DFT results

polar orthorhombic (Pca21) HfO2 with Co on 6.25% of the cation sites and compensating vacancies on 3.12% of the O sites, stress-free, one quasi-random Hf30Co2O62 cell, uniform polarization reversal with the polar and spacer layers swapping roles | r2SCAN+rVV10 (remark: not checked against measurements) | transition-state energy for polarization switching, relative to the initial polar state: 73.1 meV per formula unit | ΔE(reversed − initial), same dopant site occupancy: 41.4 meV per formula unit | Ps along c (ΔP/2): 48.5 μC cm⁻²
zinc-blende GeSi [F-43m], Na on Si's site, with the pure elements as reservoirs | rev-vdW-DF2 with HSE06 band edges (remark: not checked against measurements) | formation energy (EF = Eg/2): 2.71 eV | favoured charge state with the Fermi energy at the middle of the band gap: 0.00 e
bare NiSi (010) substrate (Pnma axes, b < a, c), C atom (in C2H3O; bonded to 3 H and C) of reacted acetic acid (split into C2H3O (on Ni and Si) and OH (on Si)), adsorbed at an areal density of 0.89/nm² | RPBE ΔSCF on r2SCAN+rVV10 geometries (remark: not checked against measurements; the thin slab distorts; the surface is metastable, as it has a lower form; other products may be lower) | C 1s binding energy shift with respect to C bound to 3 H and another C in gaseous AcOH (adsorbate-free surface's work function added): -2.65 eV
amorphous-phase InGaZnO4, Zn atom (bonded to 5 O; to 4 O without the defect; 3.68 Å from the defect) at interstitial H (charge -1; as a hydroxyl; nearest metals Zn at 2.4 Å, Ga at 2.5 Å, Ga at 2.7 Å, Zn at 2.9 Å and Zn at 2.9 Å) | HSE06 on r2SCAN geometries (remark: such values missed their lab check; a learned potential made the glass; it may ionize in a larger cell; metals trap two of the electrons, and in HSE06 such forms are almost never as stable as charge +1; the sign means little, as η is near 1) | ⁶⁷Zn quadrupolar coupling constant C_Q: -23.0 MHz